## indium zinc oxide (amorphous, 2 In per 1 Zn), 11 O atoms (those within 4 Å of the defect) at an O vacancy holding one H (charge +1; as H on metal; the missing O was bonded to 3 In; nearest metals In at 1.8 Å, In at 2.1 Å, In at 3.5 Å, In at 3.6 Å and In at 3.6 Å)
DFT-r2SCAN results
remark: not checked against measurements; a learned potential made the glass; includes a lasting rearrangement of the glass; without the cell's charged background, about 0.2 eV higher per unit of positive charge
average defect-induced change in the initial-state O 1s binding energy of the same atoms: 0.06 eV

## a-InGaZnO₄ at a low density of 5.53 g/cm³, 17 O atoms (those within 4 Å of the defect) at an O vacancy holding two H (charge 0; as two H on metals; the missing O was bonded to 1 Ga and 2 Zn; nearest metals Zn at 1.7 Å, Ga at 2.2 Å, Zn at 2.6 Å, Zn at 3.3 Å and Ga at 3.7 Å)
DFT-r2SCAN results
remark: not checked against measurements; a learned potential made the glass; includes a lasting rearrangement of the glass
average defect-induced change in the initial-state O 1s binding energy of the same atoms: -0.08 eV

## amorphous ZrO₂/amorphous Al₂O₃ heterostructure, model's 3 O atoms bonded to two Al in the amorphous Al2O3 in a stack
PBEsol on HSE06 geometries results
remark: atoms' shifts narrowly missed their lab check; one small model of the interface; includes this model's interface dipole
avg. initial-state O 1s CLS vs. mean BE in the a-ZrO₂ interior: -0.89 eV
minimum O 1s binding energy shift without final-state screening, measured from the average line inside the amorphous ZrO₂: -1.21 eV
maximum initial-state O 1s core-level shift relative to the mean line inside the amorphous ZrO₂: -0.63 eV

## amorphous Al₂O₃/amorphous InGaZn₄O₇ heterostructure, model's 7 O atoms bonded to three Zn and one In in the amorphous InGaZn4O7 in a stack
PBEsol on HSE06 geometries results
remark: atoms' shifts narrowly missed their lab check; one small model of the interface
avg. initial-state O 1s CLS vs. mean BE in the a-InGaZn₄O₇ interior: -0.34 eV
minimum O 1s binding energy shift without final-state screening, measured from the average line inside the amorphous InGaZn₄O₇: -0.59 eV
maximum initial-state O 1s core-level shift relative to the mean line inside the amorphous InGaZn₄O₇: -0.05 eV

## amorphous In2O3, 11 non-hydroxyl O atoms (those within 4 Å of the defect) at interstitial H (charge +1; as a hydroxyl; nearest metals In at 2.6 Å, In at 2.6 Å, In at 2.8 Å, In at 2.8 Å and In at 3.5 Å)
DFT-r2SCAN results
remark: not checked against measurements; a learned potential made the glass; without the cell's charged background, about 0.2 eV higher per unit of positive charge
average defect-induced change in the initial-state O 1s binding energy of the same atoms: 0.09 eV

## amorphous phase of In-Ga-Zn-O with 3:1:1 cation stoichiometry, 13 O atoms (those within 4 Å of the defect) at an O vacancy holding one H (charge -1; as H on metal; the missing O was bonded to 3 In and 1 Ga; nearest metals Ga at 1.7 Å, In at 2.4 Å, In at 2.6 Å, In at 2.9 Å and In at 3.4 Å)
DFT-r2SCAN results
remark: not checked against measurements; a learned potential made the glass; it may ionize in a larger cell; metals trap two of the electrons, and in HSE06 such forms are almost never as stable as charge +1; includes a lasting rearrangement of the glass; without the cell's charged background, about 0.2 eV higher per unit of positive charge
average defect-induced change in the initial-state O 1s binding energy of the same atoms: -0.17 eV

## amorphous Ga-Zn oxide (Ga:Zn = 1:2), 12 O atoms (those within 4 Å of the defect) at an O vacancy holding one H (charge +1; as H on metal; the missing O was bonded to 2 Ga and 2 Zn; nearest metals Ga at 1.7 Å, Zn at 2.5 Å, Zn at 2.7 Å, Zn at 3.4 Å and Ga at 3.6 Å)
DFT-r2SCAN results
remark: not checked against measurements; a learned potential made the glass; includes a lasting rearrangement of the glass; without the cell's charged background, about 0.2 eV higher per unit of positive charge
average defect-induced change in the initial-state O 1s binding energy of the same atoms: -0.08 eV

## TiN(001)/monoclinic HfO₂(010)/TiN(001) capacitor with excess oxygen (7.5 atoms/nm²), model's 4 O atoms bonded to one Hf and one Ti in the monoclinic HfO2(010) in a stack
PBEsol on r2SCAN geometries results
remark: atoms' shifts narrowly missed their lab check; one small model of the interface; the shift's zero is unsure by a few tenths of an eV
average oxygen 1s binding-energy shift without final-state effects, measured from the mean line position in monoclinic HfO₂(010) at a distance of 3 to 5.5 Å from the metal: -0.34 eV
O 1s ΔBE (initial state, minimum, ref. mean BE in m-HfO₂(010) at 3–5.5 Å from the metal): -0.42 eV
maximum initial-state O 1s core-level shift relative to the mean line in monoclinic HfO₂(010) at 3 to 5.5 Å from the metal: -0.27 eV